Computed values

[r2SCAN] Y6SeO12 (R-3): upper limit of the phonon spectrum = 664 1/cm, highest zone-centre LO frequency = 664 1/cm, phonon band centre = 348 1/cm, Debye characteristic temperature from the first moment of the phonon spectrum = 668 K, maximum phonon gap = 7 1/cm, phonon zero-point energy E_ZP = 64.7 meV atom⁻¹
[r2SCAN] MgAs2O6 (P-31m): upper limit of the phonon spectrum = 793 1/cm, highest zone-centre LO frequency = 793 1/cm, phonon band centre = 457 1/cm, Debye characteristic temperature from the first moment of the phonon spectrum = 878 K, maximum phonon gap = 0 1/cm, phonon zero-point energy E_ZP = 85.1 meV atom⁻¹
[r2SCAN+rVV10] MgCr2Te4 (Fd-3m) (remark: may be too low, without LO-TO splitting): upper limit of the phonon spectrum = 270 1/cm
[r2SCAN] CaGa2As2 (R-3m) (remark: may be too low, without LO-TO splitting): upper limit of the phonon spectrum = 282 1/cm
[r2SCAN] α-SbO2: upper limit of the phonon spectrum = 819 1/cm, highest zone-centre LO frequency = 814 1/cm, phonon band centre = 362 1/cm, Debye characteristic temperature from the first moment of the phonon spectrum = 695 K, maximum phonon gap = 17 1/cm, phonon zero-point energy E_ZP = 67.3 meV atom⁻¹
[r2SCAN] tetragonal scheelite BiVO4: upper limit of the phonon spectrum = 887 1/cm, highest zone-centre LO frequency = 887 1/cm, phonon band centre = 344 1/cm, Debye characteristic temperature from the first moment of the phonon spectrum = 660 K, maximum phonon gap = 230 1/cm, phonon zero-point energy E_ZP = 64.0 meV atom⁻¹
[r2SCAN+U] Cs2MnF6 (Fm-3m): upper limit of the phonon spectrum = 656 1/cm, highest zone-centre LO frequency = 654 1/cm, phonon band centre = 254 1/cm, Debye characteristic temperature from the first moment of the phonon spectrum = 486 K, maximum phonon gap = 161 1/cm, phonon zero-point energy E_ZP = 47.2 meV atom⁻¹
[r2SCAN+rVV10] Rb2GeS3 (C2/m): upper limit of the phonon spectrum = 466 1/cm, highest zone-centre LO frequency = 466 1/cm, phonon band centre = 165 1/cm, Debye characteristic temperature from the first moment of the phonon spectrum = 317 K, maximum phonon gap = 51 1/cm, phonon zero-point energy E_ZP = 30.8 meV atom⁻¹
[r2SCAN] Fe3Ni4 (Immm): upper limit of the phonon spectrum = 309 1/cm, phonon band centre = 203 1/cm, Debye characteristic temperature from the first moment of the phonon spectrum = 390 K, maximum phonon gap = 0 1/cm, phonon zero-point energy E_ZP = 37.8 meV atom⁻¹, constant-volume specific heat capacity at 298 K = 0.399 J g⁻¹ K⁻¹
[r2SCAN] CaRu2P2 (I4/mmm): upper limit of the phonon spectrum = 417 1/cm, phonon band centre = 242 1/cm, Debye characteristic temperature from the first moment of the phonon spectrum = 464 K, maximum phonon gap = 72 1/cm, phonon zero-point energy E_ZP = 45.0 meV atom⁻¹, constant-volume specific heat capacity at 298 K = 0.361 J g⁻¹ K⁻¹
[r2SCAN] Ba2ZnTeO6 (Fm-3m): upper limit of the phonon spectrum = 707 1/cm, phonon band centre = 298 1/cm, Debye characteristic temperature from the first moment of the phonon spectrum = 571 K, maximum phonon gap = 46 1/cm, phonon zero-point energy E_ZP = 55.4 meV atom⁻¹, constant-volume specific heat capacity at 298 K = 0.362 J g⁻¹ K⁻¹
[r2SCAN+U] CsFe(SO4)2 (P-3): upper limit of the phonon spectrum = 1266 1/cm, phonon band centre = 476 1/cm, Debye characteristic temperature from the first moment of the phonon spectrum = 913 K, maximum phonon gap = 359 1/cm, phonon zero-point energy E_ZP = 88.5 meV atom⁻¹, constant-volume specific heat capacity at 298 K = 0.521 J g⁻¹ K⁻¹
[r2SCAN] half-Heusler TaCoSn (F-43m): upper limit of the phonon spectrum = 316 1/cm, highest zone-centre LO frequency = 316 1/cm, phonon band centre = 185 1/cm, Debye characteristic temperature from the first moment of the phonon spectrum = 355 K, maximum phonon gap = 28 1/cm, phonon zero-point energy E_ZP = 34.4 meV atom⁻¹
[r2SCAN+rVV10] CsRb2TlCl4 (P2/m): upper limit of the phonon spectrum = 178 1/cm, highest zone-centre LO frequency = 178 1/cm, phonon band centre = 87 1/cm, Debye characteristic temperature from the first moment of the phonon spectrum = 167 K, maximum phonon gap = 0 1/cm, phonon zero-point energy E_ZP = 16.2 meV atom⁻¹
[r2SCAN+rVV10] Ca(H2PO2)2 (C2/c): upper limit of the phonon spectrum = 2434 1/cm, phonon band centre = 779 1/cm, Debye characteristic temperature from the first moment of the phonon spectrum = 1494 K, maximum phonon gap = 1141 1/cm, phonon zero-point energy E_ZP = 144.8 meV atom⁻¹, constant-volume specific heat capacity at 298 K = 0.854 J g⁻¹ K⁻¹
[r2SCAN+rVV10] CuS2F (C2221): upper limit of the phonon spectrum = 655 1/cm, phonon band centre = 239 1/cm, Debye characteristic temperature from the first moment of the phonon spectrum = 458 K, maximum phonon gap = 175 1/cm, phonon zero-point energy E_ZP = 44.4 meV atom⁻¹, constant-volume specific heat capacity at 298 K = 0.595 J g⁻¹ K⁻¹
[r2SCAN+rVV10] SrTe2 (I4/mcm): upper limit of the phonon spectrum = 183 1/cm, phonon band centre = 96 1/cm, Debye characteristic temperature from the first moment of the phonon spectrum = 184 K, maximum phonon gap = 23 1/cm, phonon zero-point energy E_ZP = 17.9 meV atom⁻¹, constant-volume specific heat capacity at 298 K = 0.214 J g⁻¹ K⁻¹
[r2SCAN+rVV10] kesterite-type Cu2ZnGeTe4 (remark: may be too low, without LO-TO splitting): upper limit of the phonon spectrum = 223 1/cm
[r2SCAN] TiMnCoGe (F-43m): upper limit of the phonon spectrum = 379 1/cm, highest zone-centre LO frequency = 371 1/cm, phonon band centre = 241 1/cm, Debye characteristic temperature from the first moment of the phonon spectrum = 463 K, maximum phonon gap = 0 1/cm, phonon zero-point energy E_ZP = 44.9 meV atom⁻¹
[r2SCAN+U] MgNi2O4 (I41/a): upper limit of the phonon spectrum = 694 1/cm, highest zone-centre LO frequency = 684 1/cm, phonon band centre = 405 1/cm, Debye characteristic temperature from the first moment of the phonon spectrum = 777 K, maximum phonon gap = 0 1/cm, phonon zero-point energy E_ZP = 75.3 meV atom⁻¹
[r2SCAN+rVV10] As2TeSe6 (C2/m): upper limit of the phonon spectrum = 274 1/cm, phonon band centre = 124 1/cm, Debye characteristic temperature from the first moment of the phonon spectrum = 237 K, maximum phonon gap = 0 1/cm, phonon zero-point energy E_ZP = 23.0 meV atom⁻¹, constant-volume specific heat capacity at 298 K = 0.289 J g⁻¹ K⁻¹
[r2SCAN] SrY2Si3O10 (P-1): upper limit of the phonon spectrum = 1093 1/cm, highest zone-centre LO frequency = 1093 1/cm, phonon band centre = 447 1/cm, Debye characteristic temperature from the first moment of the phonon spectrum = 858 K, maximum phonon gap = 115 1/cm, phonon zero-point energy E_ZP = 83.1 meV atom⁻¹
[r2SCAN] Li4NbO4 (I4/m) (remark: has imaginary modes; may be too low, without LO-TO splitting): upper limit of the phonon spectrum = 764 1/cm
[r2SCAN] ZrAsO4 (Cm): upper limit of the phonon spectrum = 990 1/cm, highest zone-centre LO frequency = 990 1/cm, phonon band centre = 384 1/cm, Debye characteristic temperature from the first moment of the phonon spectrum = 736 K, maximum phonon gap = 53 1/cm, phonon zero-point energy E_ZP = 71.3 meV atom⁻¹